Calculated properties

According to r2SCAN molecular dynamics, the Al PKA in aluminum antimonide in #216 (primary knock-on atom with 4 bonds to antimony, 0 K simulation cell of 144 atoms, launched roughly 3° off [110] and 38° from head-on toward a bonded neighbor, launch line passing 0.2 Å from the aluminum atom 4.4 Å ahead) has a greatest distance of the primary recoil atom from its original site for an initial kinetic energy of 6.91 eV of 3.11 Å, a greatest distance of the primary recoil atom from its original site for an initial kinetic energy of 8.29 eV of 3.44 Å, a greatest distance of the primary recoil atom from its original site for an initial kinetic energy of 9.95 eV of 5.62 Å, a greatest distance of the primary recoil atom from its original site for an initial kinetic energy of 10.9 eV of 5.86 Å, a greatest distance of the primary recoil atom from its original site for an initial kinetic energy of 11.9 eV of 7.13 Å and a greatest distance of the primary recoil atom from its original site for an initial kinetic energy of 14.3 eV of 6.11 Å.